Ag2RhZr in I4/mmm was studied in DFT (r2SCAN), where its lowest zone-center optical phonon frequency (negative if imaginary) equals 110.9 cm^-1, its phonon-limited basal-plane resistivity at 300 K equals 10.60 μΩ·cm, its phonon-induced electrical resistivity in the c direction at 300 K equals 29.11 μΩ·cm, its dimensionless electron–phonon coupling λel-ph equals 0.231 and its electron mean free path λ (300 K) equals 15.97 nm.